r²SCAN+rVV10//rev-vdW-DF2 predicts that the reaction Ru(cyclo[CCHCHCHCH])(Cp)* → Ru(Cp)* + cyclo[CCHCHCHCH]* on Ru(10-11) (remark: the same calculation in rev-vdW-DF2 missed its lab check) has an energy barrier for the surface reaction from the adsorbed initial state of 0.65 eV.
rev-vdW-DF2 gives cyclo[CH2CH2CH2CH2CH2]* → cyclo[CH2CH2CH2CH2CH]* + H* on Mo(110) (remark: this method missed its lab check) an energy barrier for the surface reaction from the adsorbed initial state of 0.61 eV and an apparent activation barrier, referenced to the gas-phase reactant of 0.04 eV.
optB88-vdW//rev-vdW-DF2 predicts that the elementary step CH3CHOH* + * → CH3COH* + H* on Rh(111) (remark: the same calculation in rev-vdW-DF2 missed its lab check) has an energy barrier for the surface reaction from the adsorbed initial state of 0.47 eV.
rev-vdW-DF2 predicts that the elementary step CH3N(C)CH2CNCH* + * → CH3N(C)CH2CNC* + H* on Ni(111) (remark: this method missed its lab check) has an energy barrier for the surface reaction from the adsorbed initial state of 0.49 eV.
RPBE//rev-vdW-DF2 predicts that the elementary step *HI → *H + *I on the Al-terminated (001) surface of θ-phase CuAl2 has an energy barrier for the surface reaction from the adsorbed initial state of 0.14 eV and an apparent activation barrier, referenced to the gas-phase reactant of 0.14 eV.
rev-vdW-DF2 predicts that the reaction WO2Br2* → WO2Br* + Br* on W(110) (remark: this method missed its lab check; a bond is so stretched that an adsorbate may be little more than its pieces) has an energy barrier for the surface reaction from the adsorbed initial state of 0.36 eV.
rev-vdW-DF2 predicts that the elementary step Al(CH3CH(CH2)CH3)Cl* → CH3CH(CH2)CH3* + AlCl* on Al3Ti(110) (Al termination) (remark: this method missed its lab check; the top lies below the separated reactants or products) has an energy barrier for the surface reaction from the adsorbed initial state of 0.40 eV.
rev-vdW-DF2 predicts that loss of one H atom from adsorbed CH3CHCHC to the surface, forming CH2CHCHC* and H*, on Si-terminated CoSi2(111) (remark: this method missed its lab check) has an energy barrier for the surface reaction from the adsorbed initial state of 1.20 eV.
RPBE//rev-vdW-DF2 gives CHOH* → HCO* + H* on the Si-terminated tetragonal MoSi2(112) surface (remark: the surface itself rearranges) an energy barrier for the surface reaction from the adsorbed initial state of 0.77 eV.
rev-vdW-DF2 gives the reaction AlH2(Me-amd)* → AlH2* + Me-amd* on Al-terminated RuAl(100) (Me-amd: N,N'-dimethylacetamidinate) (remark: this method missed its lab check; the saddle is mainly another motion than the bond's breaking) an energy barrier for the surface reaction from the adsorbed initial state of 0.54 eV and an apparent activation barrier, referenced to the gas-phase reactant of -1.94 eV.
RPBE//rev-vdW-DF2 predicts that the reaction CHCHCHC* → CHCHC* + CH* on Pt(111) has an energy barrier for the surface reaction from the adsorbed initial state of 1.41 eV.
optB88-vdW//rev-vdW-DF2 predicts that N loss from adsorbed MoONCl to give MoOCl* and N* on β-Mo2N(001) with Mo/N termination (remark: the same calculation in rev-vdW-DF2 missed its lab check) has an energy barrier for the surface reaction from the adsorbed initial state of 1.18 eV.
optB88-vdW//rev-vdW-DF2 gives the reaction SiH3SiH2* → SiH3* + SiH2* on Si-terminated TaSi2(10-12) (remark: the same calculation in rev-vdW-DF2 missed its lab check; only an estimate, as no saddle converged) an energy barrier for the surface reaction from the adsorbed initial state of 0.11 eV.
rev-vdW-DF2 predicts that the surface reaction CH3CH(CH3)NCHCHNC(CH2)CH3_ads → CH3CH(CH3)NCHCHNC(CH)CH3_ads + H_ads on CoAl(110), Al/Co termination (remark: this method missed its lab check; the program warned about an electronic state) has an energy barrier for the surface reaction from the adsorbed initial state of 0.25 eV and an apparent activation barrier, referenced to the gas-phase reactant of -3.70 eV.
optB88-vdW//rev-vdW-DF2 gives the reaction Al(iPr-amd)(CH3)2* → Al(iPr-amd)(CH3)* + CH3* on Al/Ni-terminated NiAl(110) (iPr-amd: N,N'-diisopropylacetamidinate) (remark: the same calculation in rev-vdW-DF2 missed its lab check) an energy barrier for the surface reaction from the adsorbed initial state of 0.14 eV and an apparent activation barrier, referenced to the gas-phase reactant of -0.89 eV.
rev-vdW-DF2 gives I loss from cyclo[C(CH2CH3)(SiI)CHCHCHCH]* to the surface, giving cyclo[C(CH2CH3)(Si)CHCHCHCH]* + I*, on Ni/Si-terminated NiSi(111) (remark: this method missed its lab check; the saddle has no imaginary mode on a rigid slab; the surface itself rearranges; the barrier may be too low, as DFT didn't follow the whole path) an energy barrier for the surface reaction from the adsorbed initial state of 0.33 eV.